Calculations on the reaction Ru(C2H5)Cp(CO)2(g) + 7 O2(g) → Ru(s) + 7 CO2(g) + 2 CO(g) + 5 H2(g) with ωB97M(2) with measured sublimation enthalpies (remark: the same calculation in ωB97M-V missed its lab check) yield a reaction enthalpy at 298 K of -27.67 eV.
Calculations on In-P bond breaking by HF(aq) in InP modeled as an InCl2(H2O)-PH2 cluster (extra explicit waters: 3, etchant: 1 M, path: new group binds to the metal first) with r²SCAN-D4/SMD//B3LYP-D4 (remark: this method missed its lab check; the metal has fewer neighbors than in many solids, so may react far more easily than its film; the metal may hold too few waters; ωB97M-V's barriers on metals are below measured ones) yield a Gibbs energy barrier at 25 °C (largest rise from the reactants or any minimum reached first) of 48.1 kJ/mol and a log10 of the Eyring rate per bond in s⁻¹ (25 °C, 1 mol/L of etchant) of 4.4.
With ωB97X-D3(BJ), we obtain for an intermediate of the gas-phase ligand exchange Cu(acac)2 + AlH(CH3)2 → CuH(acac) + Al(acac)(CH3)2 (doublet, with both the old and the new bonds; acac: acetylacetonate) an entropy at 298 K and 1 bar relative to the separated reactants of -168.2 J/(mol K), a Cu-Al distance (additional bond between the two reactants) of 2.68 Å, a Cu-Al Mayer bond order (additional bond between the two reactants) of 0.24, a total Hirshfeld charge on the first reactant's atoms of 0.17 e and a net spin population on the first reactant's atoms of 0.88.
Calculations on the aqueous cleavage of the Si-N bond of SiF3-NHSiH3 (a cluster model of silicon nitride) by NH2OH (by its O) (3 additional explicit water molecules, 1 M etchant, associative mechanism) with PBE0-D3(BJ)/SMD//B3LYP-D4 (remark: this method missed its lab check; the change with temperature is unreliable; another path, with a much lower barrier, may be taken instead; ωB97M-V's Si-N barriers are far below those from measured etch rates) yield a log10 of the Eyring rate per bond in s⁻¹ (80 °C, 1 mol/L of etchant) of 6.6.
Calculations on diffusion of the Ru(Ta)-V(Ta) complex in Ta (#229) (path: the lowest for long-range travel) with RPBE (remark: the same calculation in PBEsol missed its lab check) yield a migration volume (positive if pressure raises the barrier) of 2.0 Å³, a slope of the migration barrier with tensile biaxial strain in the (110) plane (minimum over orientations) of -34 meV/%, a slope of the migration barrier with tensile biaxial strain in the (110) plane (maximum over orientations) of -12 meV/% and a slope of the migration barrier with tensile strain under uniaxial stress along [100] of -6 meV/%.
Calculations on the point defect Fe(Zr) in monoclinic ZrO2 (#14) (charge +1, spin 5/2, about C1 symmetry, nucleus: O with 1 Fe at 1.80 Å and 2 Zr at 2.17 to 2.21 Å, 1.8 Å from the atom with the most spin) with HSE06 hybrid DFT yield a net p spin on the atom (in its PAW sphere) of 0.095 electrons.
Calculations on the reaction TiCl4 → TiCl3* + Cl* at a full inhibitor layer of acetylacetone (enol) (bound by Hacac → C5H7O2* + ½ H2; 3.4 per nm²), less one molecule per cell, on bare (100) face of TiN (1.78 nm² periodic slab model) with optB88-vdW//r²SCAN+rVV10 (remark: not checked against measurements) yield a reaction energy (from the separated reactants to the adsorbed products) of -3.11 eV.
With r²SCAN ΔSCF on r²SCAN+rVV10 geometries, we obtain for a C atom (bonded to 3 H and N; one of 6 alike) of intact adsorbed SiH(NMe2)3 on (-111)-oriented monoclinic HfO2 after surface hydroxylation (2.3 × 10¹⁴ terminal and 2.3 × 10¹⁴ bridging OH groups/cm²) (surface coverage 0.76 nm⁻²) (remark: its lab check passed, but had no case like this) a core-level C 1s binding energy (from the vacuum level of the adsorbate-free surface, calibrated to one measured line) of 290.49 eV.
With rev-vdW-DF2, we obtain for Al(N(CH3)2)F* on Al/Rh-terminated RhAl(110) a net Bader charge on the adsorbate of 0.35 e, a work function change on adsorption (one adsorbate per 1.01 nm²) of -0.14 eV and a highest harmonic wavenumber of the adsorbate of 2980 cm-1.
Calculations on a regular Al-O bond near the interface of Al2O3 on As-terminated In0.5Ga0.5As(001) (1.0 Å into the amorphous Al2O3 from interface 1, the upper As-terminated (001) face of In0.5Ga0.5As against Al2O3, total charge 0, reaction: Al-O + H2 → Al-H + H-O) with HISS (remark: one path at one site in one model; the bonds that change differ from those named; not checked against measurements) yield a forward barrier of 2.14 eV, a reverse barrier of 0.21 eV and a reaction energy (final less initial state) of 1.93 eV.
With ωB97M-V//ωB97X-D3(BJ), we obtain for the gas-phase dissociation InH(NEt2)⁺ → In(NEt2) + H⁺ (remark: not checked against measurements) a dissociation energy at 0 K of 8.54 eV.
Calculations on the solute W on the (100) surface of Cu (Fm-3m) (unreconstructed, with the step along [011], on the vicinal (9 -1 1) surface with terraces 11.4 Å wide, one W per 7.6 Å of step, with W in place of a top-layer Cu atom in the terrace's middle) with RPBE on rescaled PBEsol geometries (remark: relaxed with another moment than this method's) yield a magnetic moment of W of 1.5 μB.
With HSE06 ΔSCF, we obtain for an O atom (bonded to 2 Si at 1.63 to 1.65 Å with an angle of 157°; 4.6 Å from the defect's centre; 0.5 Å into the amorphous SiO2 from the interface) at a regular Si-Si bond with added 2 F (charge 0; 1.1 Å into the Si from the interface) in a stack of SiO2/Si(001) (model 2) (remark: atoms' shifts narrowly missed their lab check; one small model of the interface) a core-level O 1s binding-energy shift (relative to the same atom without the defect) of -0.07 eV.
With HSE06 on r²SCAN geometries, we obtain for a Ga atom (bonded to 5 O; 2.49 Å from the defect) at interstitial H (charge -1; as H on metal; nearest metals Ga at 1.6 Å, Ga at 1.7 Å, Ga at 2.5 Å, Ga at 2.6 Å and Ga at 3.2 Å) in amorphous Ga2O3 (remark: such values missed their lab check; a learned potential made the glass; usually not the lowest form at this charge) a quadrupole coupling C_Q of ⁷¹Ga of -11.5 MHz.
Calculations on the gas-phase association complex of HN(CH3)2 and cyclo-(OSiH2OSiH2OSiH2) preceding formation of CH3N(CH3)SiH2OSiH2OSiH2OH (singlet; second reactant: a molecular model of a siloxane ring of three Si; surface modeled: silica) with ωB97X-D3(BJ) yield an entropy at 298 K and 1 bar relative to the separated reactants of -148.0 J/(mol K) and a total Hirshfeld charge on the first reactant's atoms of 0.25 e.
With RPBE//rev-vdW-DF2, we obtain for cyclo[CH(SiH)CHCHCHCH](ads) → Cp(ads) + SiH(ads) on the mixed Ru/Si-terminated (110) surface of CsCl-structured RuSi (remark: the saddle has no imaginary mode on a rigid slab) an activation barrier from the adsorbed reactant of 0.71 eV.
With r²SCAN+rVV10, we obtain for wurtzite AlN co-doped with Ga (4.17% of cation sites) and La (4.17% of cation sites) (0 GPa, Al44Ga2La2N48 quasirandom supercell, single configuration) a density of 3.654 g/cm³, an effective polar phonon frequency (perpendicular to c) of 626 cm-1 and an effective polar phonon frequency (along c) of 571 cm-1.
Calculations on the gas-phase dissociative electron attachment e⁻ + Sn(OMe)4 → Sn(OMe)3⁻ + OCH3 with ωB97M-V//ωB97X-D3(BJ) (remark: not checked against measurements) yield a thermochemical threshold energy at 0 K of -0.08 eV.
With PBE0-D3(BJ)//ωB97X-D3(BJ), we obtain for the gas-phase dissociative electron attachment e⁻ + TaMeCl → TaMe + Cl⁻ (remark: not checked against measurements; a ground state's spin is unsure) a thermochemical threshold energy at 0 K of 1.47 eV.
Calculations on the F(O)–F(O) pair in low quartz (SiO2) (charge +1, spin 1/2, about C1 symmetry, nucleus: Si with 3 O at 1.59 to 1.60 Å, with the most spin) with HSE06 hybrid DFT (remark: this charge is never the stable one; the isotropic part lacks core polarization) yield an isotropic ²⁹Si hyperfine coupling a of -517 MHz and an axial ²⁹Si hyperfine coupling b (A∥ = a + 2b) of -36.1 MHz.
Calculations on an O atom (bonded to 2 In and 1 Zn at 1.88 to 2.17 Å) in amorphous InGaZnO_x (In/Ga/Zn molar ratio 2/1/2) (melt-quench model no. 1, without defects) with r²SCAN with semicore states (remark: such values missed their lab check; a learned potential made the glass) yield a quadrupole coupling C_Q of ¹⁷O of 2.75 MHz.
With DFT (PBEsol), we obtain for wurtzite GaN with 45.8% Sc on the cation sublattice (zero pressure, single Ga26Sc22N48 SQS realization, uniform (no nucleation or domain walls) switching through the layered hexagonal structure) (remark: not checked against measurements) a switching barrier of 93.0 meV per formula unit and an energy of the reversed state relative to the start, with the dopants left in place of -1.5 meV per formula unit.
Calculations on the electron-induced dipolar dissociation of gaseous SeOF4 into F⁻ and SeOF3⁺ with B2GP-PLYP-D3(BJ)//ωB97X-D3(BJ) (remark: not checked against measurements) yield a thermochemical threshold energy at 0 K of 9.87 eV.
With HSE06 hybrid DFT, we obtain for an O vacancy in the near-interface region of SiO2 on strained Si0.75Ge0.25(001) (matched to Si) (distance to interface 1 = 2.7 Å, in a-SiO2, Si coordination number 2) (remark: one site in one model; one charge is only metastable; not converged with the cell's size; this method missed its lab check) a mass-weighted displacement ΔQ between the charge states (+2/+1) of 4.1 amu^½ Å.
Calculations on the point defect As(i) in ferroelectric LiTaO3 (#161) with DD-RSH-CAM (remark: a lower state may be missing; an unsure finite-size correction; the guest may have taken a host atom's site; this method missed its lab check) yield a transition level above valence band (+5/+3) of 3.68 eV and a transition level below conduction band (+5/+3) of 2.94 eV.
Calculations on lone titanium adatom on suspended monolayer graphene with a subnanometre one-ring pore (six C atoms removed) whose 6 edge atoms are each capped by one hydrogen atom (adsorption geometry, 72-atom sheet under periodic boundary conditions) with r²SCAN+rVV10 yield a work function (on the atom's side) of 3.47 eV.
With r²SCAN+rVV10, we obtain for one Kr atom in amorphous Si40C44H60 (SiC:H, [H] = 42 at.%) (remark: not checked against measurements; the glass is a bond-switching model) a solution energy at the lowest site (from the free gas, negative if bound, median over 5 cells) of 0.20 eV and a solution energy at the lowest site with zero-point energy (from the free gas, negative if bound, median over 5 cells) of 0.22 eV.
Calculations on an O atom (bonded to 3 In and 1 Zn at 1.98 to 2.17 Å) in amorphous InGaZnO_x (In/Ga/Zn molar ratio 3/1/2) (melt-quench model no. 6, without defects) with LAK on r²SCAN geometries (remark: such values missed their lab check; a learned potential made the glass) yield a quadrupole coupling C_Q of ¹⁷O of 1.01 MHz.
With rev-vdW-DF2, we obtain for an adlayer of atomic Cl on Si-terminated IrSi(011) (axes b < a < c) (1.57 nm² cell) (remark: the surface itself rearranges; may be far too high, as forms that rebuild the surface were set aside) a work function (12.7 per nm²) of 5.80 eV, a mean Bader charge per adsorbate (12.7 per nm²) of -0.58 e, a work function (13.3 per nm²) of 5.83 eV and a mean Bader charge per adsorbate (13.3 per nm²) of -0.57 e.
Calculations on the reaction CH2CHC* + O* → CHCHC* + OH* on Ir(111) with r²SCAN+rVV10//rev-vdW-DF2 (remark: not checked against measurements) yield a reaction energy (each species adsorbed separately) of 0.29 eV.
Calculations on Si-terminated C54-TiSi2(111) with one Ti atom 4.7 Å below the surface replaced by Pt (unit cell with a < b < c) with rev-vdW-DF2 (remark: the clean surface is partly reconstructed) yield a height of Pt above the clean surface's top atoms of -4.81 Å, a displacement of Pt from the lattice site of 0.13 Å, a distance from Pt to the nearest Si of 2.51 Å, a Bader charge of Pt of -1.14 e and a largest displacement of a host atom of 0.18 Å.
With rev-vdW-DF2, we obtain for the WSSe/MoSe2 van der Waals bilayer (AbA BcB, upper layer ordered Se-W-S from the interface) (site letters run upward, cations lowercase and anions uppercase, layers constrained to equal in-plane lattice constants) (remark: not checked against measurements) a valence band maximum relative to the vacuum above of -5.900 eV and a conduction band minimum relative to the vacuum above of -4.775 eV.